[PBEsol] antimony-doped Hf0.5Zr0.5O2 in the polar Pca2_1 phase, Sb on 6.25% of cation sites with compensating V_O on 1.56% of O sites, no applied stress, one SQS realization with cell contents Hf15Zr15Sb2O63 (remark: not checked against measurements): B_VRH = 197 GPa, G_VRH = 99 GPa
[transition-state theory on optB88-vdW//r²SCAN+rVV10] clean W(110), reaction HfCl4 → HfCl3* + Cl* at a full inhibitor layer of trimethoxy(phenyl)silane (bound by SiPh(OMe)3 → SiC9H13O3* + ½ H2; 1.3 per nm²), supercell area 1.48 nm², p_gas = 10 Pa (remark: not checked against measurements; with estimated vibrations): activation energy for reaction out of the adsorbed state from the Arrhenius equation at 250 °C = 0.43 eV, log10 of the forward rate constant from the adsorbed state (s⁻¹) at 250 °C = 9.0, log10 of the reverse rate constant in s⁻¹ at 250 °C = 1.1, base-10 logarithm of the reactive sticking coefficient, 250 °C = 0.0
[r2SCAN] H at the coincidence interface of Cu(111) with N-terminated WC-type TaN(0001), one solute atom per 0.66 nm², matched at 4:3 surface cells, rotated by 30°, TaN strained by -0.6% and -0.6% (remark: not checked against measurements; an idealized interface, with no sites tried inside the TaN): E_seg,min (from a bulk Cu interstitial site, negative if bound) = 0.06 eV
[r²SCAN on HSE06 geometries] 4H-SiC [P63mc], P on Si's site next to interstitial O, 4H polytype, charge 0, spin 1/2, on the hexagonal site of Si, about Cs symmetry, nucleus: C with 4 Si at 1.88 to 1.90 Å, 3.52 Å from the atom with the most spin, mean of 2 alike (remark: this charge is never the stable one; in a test radical the isotropic part was over 25% off the all-electron value): A_iso(¹³C) = 19.7 MHz, b(¹³C) (where A∥ = a + 2b) = 0.27 MHz
[HSE06] V_Si near the interface of SiO2 on the polar faces of 4H-SiC, 6.4 Å into the 4H-SiC from interface 2, the C face, (000-1), of 4H-SiC against SiO2, at a site bonded to 4 C, Fermi level at the VBM of 4H-SiC, against Si (remark: one site in one model; not checked against measurements): ΔHf (q = -1) = 9.54 eV, ΔHf (q = -2) = 11.93 eV, ΔHf (q = -3) = 14.64 eV, ΔHf (q = -4) = 17.82 eV
[ωB97M-V//ωB97X-D3(BJ)] gaseous Ga(CH2Ph)Cl2, name: (benzyl)dichlorogallium: C 2p character of the orbital vacated on vertical ionization = 88 %, Cl 3p character of the orbital vacated on vertical ionization = 4 %, hole-orbital RMS radius (vertical ionisation) = 2.2 angstrom
[HISS] Ga dangling bond (backed by three N) with Si in place of the Ga near the interface of SiO2 on the polar faces of GaN, distance from interface 1 0.7 Å, within GaN, (0001) Ga-face in contact with SiO2 (remark: one site in one model; the same calculation in HSE06 missed its lab check): (+2/+1) charge transition level above the VBM of GaN = 2.33 eV, (+1/0) charge transition level above the VBM of GaN = 3.49 eV
[transition-state theory on rev-vdW-DF2//r²SCAN+rVV10] non-crystalline Si3N4 with areal densities of 4.3 F and 4.3 NH per square nanometre, reaction F* + Hf(NMe2)4 → NMe2* + HfF(NMe2)3 (Hf(NMe2)4 = tetrakis(dimethylamido)hafnium), supercell area 1.16 nm², p_gas = 10 Pa (remark: this method missed its lab check on sticking probabilities; its edge-sharing tetrahedra may be unusually reactive; one patch of a glass that a learned potential made; the slab has a lower form; with estimated vibrations): log10 of the net turnover frequency in s⁻¹ at 150 °C, neglecting competing reactions = -4.9, log10 of the net turnover frequency in s⁻¹ at 250 °C, neglecting competing reactions = -5.0, log10 of the net turnover frequency in s⁻¹ at 350 °C, neglecting competing reactions = -5.0, log10 of the net turnover frequency in s⁻¹ at 450 °C, neglecting competing reactions = -5.1
[optB88-vdW//rev-vdW-DF2] CHNH adsorbate on the Al/Ni-terminated NiAl(110) facet (remark: the same calculation in rev-vdW-DF2 missed its lab check): ΔEf (vs. CH4(g), NH3(g), H2(g)) = 1.47 eV
[RPBE on rescaled rev-vdW-DF2 geometries] substitutional Ag at a top-layer Al site of the Al-terminated γ-TiAl(110) surface, orientation given in four-atom-cell notation (remark: the same calculation in rev-vdW-DF2 missed its lab check on pure metals): substitutional formation energy E_form (Ag supplied by solid silver, Al removed to solid aluminum) = 0.28 eV, segregation energy ΔE_seg referenced to a like site 5.5 Å beneath the surface (negative values favour this site) = -0.68 eV
[LAK on r²SCAN geometries] amorphous 2:3:1 indium-gallium-zinc oxide, O atom (bonded to 3 Ga; 3.76 Å from the defect) at an O vacancy holding two H (charge 0; as two H on metals; the missing O was bonded to 1 In and 2 Ga; nearest metals Ga at 1.8 Å, In at 2.1 Å, Ga at 2.5 Å, Zn at 3.3 Å and Ga at 3.4 Å) (remark: such values missed their lab check; a learned potential made the glass): NQCC C_Q for ¹⁷O = 4.50 MHz
[harmonic transition-state theory on rev-vdW-DF2] elementary step Mo(NH2)F6* + H* → Mo(NH2)F5* + HF* on β-Mo2N(001) with mixed Mo/N termination (remark: this method missed its lab check on barriers; only an estimate, as no saddle converged): common logarithm of the rate constant of the forward reaction in s⁻¹ per site, at 200 °C and unit coverages = -6.8, common logarithm of the rate constant of the forward reaction in s⁻¹ per site, at 300 °C and unit coverages = -3.3, common logarithm of the rate constant of the forward reaction in s⁻¹ per site, at 400 °C and unit coverages = -0.9, log10 of the reverse rate coefficient in s⁻¹ per surface site at 300 °C, for unit coverages of the reacting species = -0.1
[RPBE//r²SCAN+rVV10] Ge(001)-(2×1)-Cl surface, reaction SiCl2(g) + Cl* → SiCl3* (insertion in a surface bond) at a surface Sn atom next to Ge, cell cross-section 2.56 nm² parallel to the surface (remark: not checked against measurements): reaction energy relative to the separated reactants = -1.13 eV
[r2SCAN] amorphous InGaZnO4 of low density (5.24 g/cm³), In atom (neighbours O at 2.07, 2.07, 2.13, 2.18 and 2.25 Å; nearest metal Ga at 2.92 Å; 4.97 Å from the defect) at an O vacancy (charge +1; the missing O was bonded to 1 In and 2 Zn; nearest metals Zn at 2.0 Å, In at 2.2 Å, Zn at 2.9 Å, Ga at 3.1 Å and Ga at 3.3 Å) (remark: not checked against measurements; a learned potential made the glass; it may ionize in a larger cell; this method's Ga and In couplings were 30 to 70% too small in two measured radicals; the isotropic part lacks core polarization; this form is never the stable one in HSE06): isotropic hyperfine constant A_iso of ¹¹⁵In = 246 MHz, principal value of A(¹¹⁵In) with the smallest magnitude = 244 MHz, ¹¹⁵In HFCC (intermediate-magnitude principal component) = 244 MHz, principal ¹¹⁵In hyperfine coupling constant of greatest magnitude = 250 MHz
[HISS] V_N near the Si3N4/GaN interface on the polar faces of GaN, interface 2, GaN (000-1) (N face)/amorphous Si3N4, d = 1.4 Å into the Si3N4, site bonded to 3 Si atoms, Fermi level at the VBM of GaN, against N2 molecules (remark: one site in one model; not checked against measurements): ΔHf (q = +1) = -0.02 eV, ΔHf (q = 0) = 3.63 eV
[rev-vdW-DF2] Mo(C6H6)(CO)3* + O* → Mo(C6H6)(CO)2* + CO2* step on the (110) surface of Mo: breaking Mo-C bond distance at the TS = 3.55 angstrom, length of the forming C-O bond in the transition state = 1.75 angstrom, absolute value of the transition-state imaginary frequency, frozen slab = 514 cm⁻¹, net adsorbate charge at the transition state from Bader analysis = -3.49 e, zero-point energy correction to the forward activation energy = -0.04 eV